Simulation summary

Q: What does MACE-MPA-0 (machine-learned potential) give for a neutral Te vacancy (next to 3 Ni) in PtNiTe2 (R3m) (under +1.5% of biaxial strain in the (0001) plane, 28-atom cell, from the pure elements) (remark: doubtful: it includes the strain energy of another functional's geometry)?
A: The ΔE_f is 1.83 eV.

Task: estimate the PET-OMat-S (machine-learned potential) result for the C_{i}[0] defect in cubic NZr (supercell of 54 atoms, under zirconium-rich conditions).
Answer: ΔE_f 4.09 eV

Task: estimate the PBEsol result for the v_{Mg}[0] defect (site 2 of 3) in ordered Mg0.5Zn0.5O (P3m1, trigonal) (pure-element reservoirs, 36-atom supercell).
Answer: ΔE_f 8.52 eV

Task: estimate the r²SCAN result for the Al_{Ag}[0] defect (site 3 of 4) in AgAl (Pm, monoclinic) (supercell of 32 atoms, under silver-rich conditions).
Answer: ΔE_f 0.19 eV

Q: What does MACE-MPA-0 (machine-learned potential) give for a neutral Se vacancy (site 2 of 3) in a sheet of ZrSSe (24-atom cell, from the pure elements)?
A: The ΔE_f is 2.24 eV.

Q: What does MACE-MPA-0 (machine-learned potential) give for the v_{Nb}[0] defect in N3Nb2Ta (P-6m2, hexagonal) (pure-element reservoirs, 24-atom supercell)?
A: The ΔE_f is 2.51 eV.

Q: What does MS2 give for the Se_{i}[0] defect in Li2Rb2SSe (P2_1/m, monoclinic) (pure-element reservoirs, 24-atom supercell) (remark: doubtful: it includes the strain energy of another functional's geometry)?
A: The ΔE_f is 0.87 eV.

Q: What does r²SCAN give for the v_{Nb}[0] defect in NbO4Y (P2_1, monoclinic) (pure-element reservoirs, 24-atom supercell)?
A: The ΔE_f is 15.05 eV.